o-hafnium(IV) oxide (Pca21, orthorhombic), complex of a C atom occupying an O lattice site and an Y atom occupying a Hf lattice site (C_O–Y_Hf), charge -1, at a 4-fold site of O, C1 symmetry, local vibrational mode: the only one, an asymmetric Hf-C-Hf stretch; PBEsol at r²SCAN's lattice (remark: its lab check passed, but had no case like this); ω_harm 842 cm-1
Ga-Zn-O in the amorphous phase (Ga:Zn at. ratio 2:1), O atom (bonded to 3 Ga; 2.46 Å from the defect) at interstitial H (charge -1; as H on metal; nearest metals Ga at 1.5 Å, Ga at 2.6 Å, Ga at 2.8 Å, Ga at 3.1 Å and Zn at 3.1 Å); LAK on r²SCAN geometries (remark: such values missed their lab check; a learned potential made the glass; usually not the lowest form at this charge; includes a lasting rearrangement of the glass); ¹⁷O quadrupole coupling C_Q (eQV_zz/h) 5.59 MHz
gaseous Zn2Br4 in the saturated vapor over solid ZnBr2, framework structure, space group I41/acd, Z = 16 per primitive cell; PBE0-D4//rev-vdW-DF2 (remark: the same calculation in rev-vdW-DF2 missed its lab check on differences between like compounds; melting and decomposition are ignored); mole fraction at T(P_vap = 1 Torr) 0.010
non-polar Pbcn phase of HfO2 with 3.12% of the cations replaced by Ba and 3.12% by W, no applied stress, one SQS realization with cell contents Hf30BaWO64; r²SCAN+rVV10; average effective coordination number of O 2.8; mean bond length around O 2.073 Å
zinc-blende GeSi (F-43m), W on Si's site, ordered model, charge -1, 1 unpaired electron; r2SCAN meta-GGA; off-centre shift of tungsten relative to the lattice site 0.00 Å
interstitial metal atom, Fe, in a-SiN:H with hydrogen concentration of 20 at.%, cell average, taking the minimum-energy configuration from each cell; HSE06 on r²SCAN geometries (remark: not checked against measurements; the glass is a bond-switching model; the guest binds to a flaw of the glass in some cells); trap level Et − Ev (0/2+) 2.09 eV
monoclinic-phase (001) HfO2 on top of a-SiO2, O atom (bonded to 2 Si at 1.60 to 1.61 Å with an angle of 138°; 5.3 Å from the defect's centre; 4.5 Å into the amorphous SiO2 from the interface) at an O vacancy (charge 0; 2.0 Å into the amorphous SiO2 from the interface) in a stack; r²SCAN ΔSCF on HSE06 geometries (remark: atoms' shifts narrowly missed their lab check; one small model of the interface; includes this model's interface dipole); O 1s XPS chemical shift from the mean line inside the monoclinic HfO2 layer of the defect-free stack 1.43 eV
monoclinic (P21/c) HfO2 with S on 6.25% of the anion sites, stress-free, Hf32O60S4 cell; HSE06 on r²SCAN+rVV10 geometries (remark: not checked against measurements); energy above the polar orthorhombic phase (Pca2_1) -83.4 meV per formula unit
hafnium zirconate (Pc, monoclinic), complex of a Si atom occupying a Hf lattice site and an O-site vacancy (Si_Hf–V_O), O position, neighbour shell 2 Hf + 1 Zr averaging 2.11 Å, spin moment 1 μB at q = -1, 0 μB at q = -2; HISS (remark: it has rearranged away from the named sites; this method missed its lab check); trap level Et − Ev (2−/−) 5.59 eV; trap depth Ec − Et (2−/−) 0.91 eV
cubic magnesium monoxide (Fm-3m, cubic), complex of a Ga atom occupying a Mg lattice site and a N atom occupying an O lattice site (Ga_Mg–N_O), charge +1, spin 1/2, about C2v symmetry, nucleus: O with 6 Mg at 2.08 to 2.11 Å, 3.04 Å from the atom with the most spin, mean of 4 alike; HSE06 hybrid DFT; ¹⁷O isotropic hyperfine coupling constant -0.41 MHz; anisotropic part b of the ¹⁷O hyperfine interaction (A∥ = a_iso + 2b) -1.41 MHz; quadrupolar coupling constant χ of oxygen-17 0.14 MHz; ηQ 0.29; local spin population from Voronoi analysis 0.006 electrons; p-orbital spin population in the atom's PAW sphere 0.006 electrons
the reaction Co(Me-amd)2* → Co(CH3NC(CH2)NCH3)(Me-amd)* + H* on Si-terminated CoSi2(111) precovered with 2.7 N(CH3)2 per nm², 1.49 nm² cell, Me-amd: N,N'-dimethylacetamidinate; harmonic transition-state theory on optB88-vdW//rev-vdW-DF2 (remark: the same calculation in rev-vdW-DF2 missed its lab check on clean surfaces' barriers; an adsorbed state may be short-lived; may be too fast, as any rise to the separated fragments isn't counted); log10 of the forward rate coefficient in s⁻¹ at 200 °C 5.7; log10 of the forward rate coefficient in s⁻¹ at 300 °C 6.9; log10 of the forward rate coefficient in s⁻¹ at 400 °C 7.8
GaSb(110) surface without adsorbates, reaction GeH4(g) → GeH3* + H* (dissociative adsorption; GeH3 goes to the Ga atom and H to the Sb atom) at two bonded surface atoms (bare Ga and bare Sb), 1.58 nm² surface cell; r²SCAN+rVV10; difference in zero-point energy between the transition state and the adsorbed state -0.08 eV; zero-point vibrational contribution to the energy of the activated complex, relative to the separated reactants -0.06 eV; ΔZPE_ads before reaction 0.02 eV; ZPE correction to the reaction energy, separated reactants → product -0.01 eV
clean Al(110) surface after addition of 8.9 Br/nm², recoil ejection of AlBr2 from the surface, COM kick to AlBr2 along the outward normal, 2 Al-Br bonds to slab, group's Al at depth 1.16 Å from topmost atom, A_cell = 0.90 nm², T = 0 K; r²SCAN+rVV10 on r²SCAN geometries (remark: the same calculation in r2SCAN missed its lab check on differences between elements' cohesive energies); unrelaxed removal energy of neutral AlBr2 (all atoms fixed) 3.09 eV
Si2H6* + Br* → SiH3SiH2* + HBr* on Si-terminated Mo3Si(110) with a Br precoverage of 7.4 per nm², surface cell area 1.35 nm²; rev-vdW-DF2 (remark: the layer rearranges into a higher form than its reference, and a lower one may exist; the barrier may be too low, as DFT didn't follow the whole path); r(Si···H) of the scissile bond in the transition structure 1.87 Å; H-Br separation at the saddle point for the nascent bond 1.66 Å; transition-state imaginary-mode wavenumber with immobile slab atoms, sign dropped 252 cm-1; net Bader charge of the adsorbate at the transition state -0.06 e; ΔE_ZPE‡ for the forward reaction -0.09 eV
V_O–S pair near the orthorhombic Hf0.5Zr0.5O2(100)/amorphous SiO2 heterointerface, offset 0.3 Å from interface no. 1 toward the interior of the orthorhombic Hf0.5Zr0.5O2; HSE06 hybrid DFT (remark: one site in one model; not checked against measurements); passivation reaction energy (negative if exothermic) exchanging atoms with orthorhombic S8 (Fermi level at mid-gap of orthorhombic Hf0.5Zr0.5O2) 1.26 eV; passivation reaction energy (negative if exothermic) from H2S, releasing H2 (Fermi level at mid-gap of orthorhombic Hf0.5Zr0.5O2) 1.69 eV
[Ni(NH3)3(H2O)3]³⁺ complex in water, six-coordinate octahedral, total spin 1/2; B3LYP-D4/C-PCM with no outer waters; shortest bond length from Ni to ammonia 1.931 Å; r_max(Ni–NH3) 1.936 Å; min. Ni–water bond length 1.983 Å; d_max(Ni–OH2) 2.148 Å
amorphous-state ZrF4, ligand transfer F* + TiCl4 → Cl* + TiFCl3, which hands Cl to a top Zr atom (originally bonded to 6 F), 1.39 nm² surface cell; r²SCAN+rVV10 (remark: one site of one small amorphous model); length of the Cl–Zr bond formed in the reaction, in the product geometry 2.32 Å
polar orthorhombic (Pca21) Hf0.5Zr0.5O2 with Ag on 6.25% of the cation sites and compensating vacancies on 4.69% of the O sites, stress-free, one quasi-random Hf15Zr15Ag2O61 cell, single domain, axis 1 the long one and 3 along the polarization as counted from fluorite; GGA-PBEsol (remark: not checked against measurements); piezoelectric coefficient d31 3.1 pm/V; piezoelectric coefficient d32 -4.1 pm/V; piezoelectric coefficient d15 5.0 pm/V; piezoelectric coefficient d24 16.0 pm/V
4H-carborundum (P63mc, hexagonal), complex of a P atom occupying a Si lattice site and a F interstitial defect (P_Si–F_i), 4H polytype, charge 0, Cs symmetry, local vibrational mode: the 2nd highest of 2 found about its light atoms, mostly of atoms other than the defect's P and F, in a phonon gap; r2SCAN meta-GGA (remark: its lab check passed, but had no case like this; further local modes may be missing); ω_harm 675 cm-1
reaction Ni(dmap)2* → Ni(CH3N(CH3)CH2C(CH3)O)(dmap)* + H* on Ni/Si-terminated NiSi(111) precovered with 3.9 CH3 per nm², 1.54 nm² cell, dmap: 1-dimethylamino-2-propoxide; harmonic transition-state theory on rev-vdW-DF2 (remark: this method missed its lab check on clean surfaces' barriers; a bond is so stretched that an adsorbate may be little more than its pieces; the barrier may be far too high, as the path may not begin at the reactant's lowest pose; the layer rearranges into a higher form than its reference, and a lower one may exist; may be too fast, as any rise to the separated fragments isn't counted); log10 of the forward rate coefficient in s⁻¹ at 200 °C -18.6; log10 of the forward rate coefficient in s⁻¹ at 300 °C -12.7; log10 of the forward rate coefficient in s⁻¹ at 400 °C -8.6
intermediate of the gas-phase abstraction WO2Cl2 + GeH3 → WO2Cl + GeH3Cl, doublet, with both the old and the new bonds, off the path; ωB97X-D3(BJ); W-Cl bond length (bond that breaks during the reaction) 2.50 Å; W–Cl Mayer BO (bond cleaved in the reaction) 0.47; Ge-Cl bond distance (bond that forms during the reaction) 2.25 Å; Mayer bond order of the new Ge–Cl bond made by the reaction 0.73
reaction Hf(N(CH3)2)3Cp(g) + 1/2 Si2Cl6(g) → HfSi(s) + 4 C2H4(g) + 3 HCN(g) + 1/2 H2(g) + 3 HCl(g); r²SCAN+rVV10//rev-vdW-DF2 (remark: this method missed its lab check, putting depositions too far uphill); electronic energy of reaction 11.36 eV; Gibbs free energy of reaction at 200 °C and 1 bar partial pressure of each gas 3.99 eV; Gibbs free energy of reaction at 300 °C and 1 bar partial pressure of each gas 2.64 eV; Gibbs free energy of reaction at 400 °C and 1 bar partial pressure of each gas 1.30 eV
gaseous RuF, name: ruthenium monofluoride; binary-encounter-Bethe (BEB) theory on G0W0 levels//ωB97X-D3(BJ) (remark: not checked against measurements); total electron-impact ionization cross section at 8 eV 0.00763 Å²; total electron-impact ionization cross section at 10 eV 0.405 Å²; total electron-impact ionization cross section at 12 eV 1.12 Å²; total electron-impact ionization cross section at 15 eV 2.35 Å²; total electron-impact ionization cross section at 20 eV 4.13 Å²; total electron-impact ionization cross section at 30 eV 6.27 Å²
cubic hafnium(IV) carbide (Fm-3m, cubic), vacancy-mediated migration of Al, on the Hf sublattice, in a pair with one Hf vacancy; optB86b-vdW on r²SCAN geometries (remark: not checked against measurements; a lower path may be missing; activation energies built on it missed their lab check); migration barrier in all three dimensions 4.89 eV; maximum saddle-point energy of the dopant-moving jumps, with the lowest dopant–vacancy pair as zero 3.38 eV